Computed values

V_N–H complex near the SiO$_{2}$/polar GaN interface, 3.9 Å deep in GaN, interface 1, Ga-face (0001) GaN/SiO$_{2}$; hybrid DFT (HSE06) (remark: one site in one model); total spin magnetisation in charge state +1 1 μB; H–Ga bond length, the shortest bond of the H atom, in charge state +1 1.741 Å; intrinsic atomic orbital charge, H atom, q = +1 -0.14 e; largest atomic Hirshfeld spin population, on Ga, charge state +1 0.23 μB
an extra La atom in silicon-rich hydrogenated amorphous silicon nitride (SiN:H) with 13% H, charge +2, mean over cells' lowest sites; DFT (r2SCAN) (remark: the glass is a bond-switching model; charge or spin leaves the guest in some cells); net spin magnetization 1 μB
C_Si near the nitrided SiO$_{2}$/4H-SiC(11-20) heterointerface, depth 2.3 Å on the 4H-SiC side of interface 1, 3C+1N coordination; hybrid DFT (HSE06) (remark: one site in one model); total spin magnetisation in charge state +1 1 μB; C–N bond length, the shortest bond of the C atom, in charge state +1 1.369 Å; intrinsic atomic orbital charge, C atom, q = +1 0.29 e; largest atomic Hirshfeld spin population, on C, charge state +1 0.55 μB
silicon vacancy close to the Si(001)/HfO$_{2}$ interface, 4.6 Å into the Si from interface 2, the lower (001) face of Si against HfO2, at a site bonded to 4 Si; hybrid DFT (HSE06) (remark: one site in one model); total spin magnetisation in charge state +1 1 μB; shortest distance between Si atoms on opposite sides of the vacancy, charge state +1 2.73 Å; largest atomic Hirshfeld spin population, on Si, charge state +1 0.42 μB
an O vacancy with added 2 H near the interface of Al2O3 on As-terminated GaAs(001), 1.8 Å into the amorphous Al2O3 from interface 1, the upper As-terminated (001) face of GaAs against Al2O3; hybrid DFT (HSE06) (remark: one site in one model); total spin magnetisation in charge state 0 0.00 μB
C substituting for O, with H added, near the a-SiO$_{2}$/a-InGaZnO$_{4}$ interface, z = 2.5 Å into amorphous InGaZnO$_{4}$, with z = 0 at interface 2; hybrid DFT (HSE06) (remark: one site in one model; the passivant doesn't stay bonded at the defect); total spin magnetisation in charge state +6 1 μB; largest atomic Hirshfeld spin population, on In, charge state +6 0.40 μB
lone Cl atom on free-standing 2D h-BN with a 6-atom ring vacancy, the pore rim of 6 atoms each carrying one H, where the atom lands; RPBE-D3(0) on r²SCAN+rVV10 geometries; total magnetic moment μ$_{tot}$ (spin contribution) 1 μB
V_O near the a-HfO$_{2}$/1L-MoS$_{2}$ interface, z = 3.0 Å into a-HfO$_{2}$ (z = 0 at interface 2), bonding neighbors: 4 Hf; HSE06+D3(BJ) (remark: one site in one model); total spin magnetisation in charge state +1 1 μB; shortest distance between Hf atoms on opposite sides of the vacancy, charge state +1 3.30 Å; largest atomic Hirshfeld spin population, on Hf, charge state +1 0.28 μB
As-vacancy defect close to the Al$_{2}$O$_{3}$-on-InAs(001) interface (InAs termination: In), 8.2 Å into the InAs from interface 2, the lower cation-terminated (001) face of InAs against Al2O3, at a site bonded to 4 In; hybrid DFT (HSE06) (remark: one site in one model); total spin magnetisation in charge state +3 0.00 μB; shortest distance between In atoms on opposite sides of the vacancy, charge state +3 5.20 Å
oxygen interstitial close to the amorphous HfO$_{2}$/amorphous InGaZn$_{4}$O$_{7}$ interface, depth of 1.0 Å in amorphous InGaZn$_{4}$O$_{7}$ from interface 2, 2 O neighbor(s) in charge state +2, 2 Hf and 1 Zn neighbor(s) in charge state -2; hybrid DFT (HSE06) (remark: one site in one model; its depth differs with its charge); total spin magnetisation in charge state -1 1 μB; O–Zn bond length, the shortest bond of the O atom, in charge state -1 1.966 Å; intrinsic atomic orbital charge, O atom, q = -1 -0.66 e; largest atomic Hirshfeld spin population, on O, charge state -1 0.53 μB
interstitial O atom close to the interface between Al$_{2}$O$_{3}$ and 4H-SiC(0001), 0.4 Å into the amorphous Al2O3 from interface 2, the C face, (000-1), of 4H-SiC against Al2O3, bonded to 3 Si at charge +2, bonded to 2 Al + 1 C at charge -2; hybrid DFT (HSE06) (remark: one site in one model; the defect moves or rebonds away from this site); total spin magnetisation in charge state -2 0.00 μB; O–C bond length, the shortest bond of the O atom, in charge state -2 1.458 Å; intrinsic atomic orbital charge, O atom, q = -2 -0.64 e
regular Ge-Ge bond plus N near the GeO$_{2}$-on-Ge(001) interface, d$_{int}$ = 1.1 Å (in Ge, from interface #1); hybrid DFT (HSE06) (remark: one site in one model; the defect moves or rebonds away from this site); total spin magnetisation in charge state +1 0.00 μB; N–Ge bond length, the shortest bond of the N atom, in charge state +1 1.808 Å; intrinsic atomic orbital charge, N atom, q = +1 -0.92 e